- La2FeNiGa4 (Amm2), +3.6% biaxial strain in the (001) plane: PBE lattice constant a 4.432 Å, lattice constant b 4.435 Å, lattice constant c 17.37 Å, density 6.529 g/cm³, mean distance to the nearest neighbour 2.662 Å, shortest distance from Ga to its first shell of neighbours 2.403 Å
- YSc2InN4 (P4mm), -0.75% biaxial strain in the (001) plane: PBEsol lattice constant a 3.240 Å, lattice constant c 9.350 Å, density 5.915 g/cm³, mean distance to the nearest neighbour 2.218 Å, shortest distance from Y to its first shell of neighbours 2.299 Å, longest distance from Y to its first shell of neighbours 2.447 Å
- In5GaP3As3 (Cm): PBEsol lattice constant a 13.87 Å, lattice constant b 4.177 Å, lattice constant c 11.84 Å, density 5.150 g/cm³, mean distance to the nearest neighbour 2.516 Å, β of the conventional cell 115.3 °
- MgVCrO4 (Imma): PBEsol lattice constant a 5.807 Å, lattice constant b 5.964 Å, lattice constant c 8.290 Å, density 4.424 g/cm³, mean distance to the nearest neighbour 1.960 Å
- ordered LiCl0.5I0.5 (R-3m), -1.2% biaxial strain in the (10-10) plane: LDA lattice constant a 3.872 Å, lattice constant c 18.40 Å, density 3.715 g/cm³, mean distance to the nearest neighbour 2.631 Å, shortest distance from Cl to its first shell of neighbours 2.568 Å, longest distance from Cl to its first shell of neighbours 2.632 Å
- LaYAl2O6 (R32), -2.4% biaxial strain in the (0001) plane: PBE lattice constant a 5.234 Å, lattice constant c 13.16 Å, density 6.029 g/cm³, mean distance to the nearest neighbour 1.975 Å, shortest distance from Y to its first shell of neighbours 2.262 Å, longest distance from Y to its first shell of neighbours 2.262 Å
- La2Ni2GaAs (Imm2), +0.5% biaxial strain in the (001) plane: PBEsol lattice constant a 4.108 Å, lattice constant b 4.143 Å, lattice constant c 14.41 Å, density 7.309 g/cm³, mean distance to the nearest neighbour 2.627 Å, shortest distance from Ga to its first shell of neighbours 2.401 Å
- Mo2Re2ZnAl (Cm), +2.4% biaxial strain in the (100) plane: PBEsol lattice constant a 9.266 Å, lattice constant b 3.200 Å, lattice constant c 6.425 Å, density 12.21 g/cm³, mean distance to the nearest neighbour 2.646 Å, shortest distance from Zn to its first shell of neighbours 2.703 Å
- La2AgCuSi2 (P-6m2): PBEsol lattice constant a 4.244 Å, lattice constant c 8.401 Å, density 6.404 g/cm³, mean distance to the nearest neighbour 2.694 Å, shortest distance from Si to its first shell of neighbours 2.450 Å, longest distance from Si to its first shell of neighbours 2.450 Å
- NbPO5 (P4/nmm), -1% biaxial strain in the (001) plane: PBE lattice constant a 6.416 Å, lattice constant c 4.251 Å, density 3.870 g/cm³, mean distance to the nearest neighbour 1.599 Å, shortest distance from O to its first shell of neighbours 1.536 Å, longest distance from O to its first shell of neighbours 1.756 Å
- RuNiGe2 (P2_1): PBE lattice constant a 4.752 Å, lattice constant b 4.827 Å, lattice constant c 4.808 Å, density 9.184 g/cm³, mean distance to the nearest neighbour 2.444 Å, β of the conventional cell 90.13 °
- CuBiTe2 (R-3m), at 1.5 GPa: r²SCAN lattice constant a 4.204 Å, lattice constant c 20.58 Å, density 8.346 g/cm³, mean distance to the nearest neighbour 2.902 Å, shortest distance from Bi to its first shell of neighbours 3.136 Å, longest distance from Bi to its first shell of neighbours 3.136 Å